PBEsol+DMFT predicts that N incorporated on the C sublattice in V4AlC2P (P-6m2, #187) (site fraction 1/8) has a largest lasting moment of a d shell in the paramagnet of 0.169 μB and a largest instantaneous moment of a d shell of 1.805 μB.

DFT-HSE06 predicts that ordered Mg0.25Zn0.75S0.5Se0.5 (Pmm2, #25) has a volume of 22.2 Å³ per atom.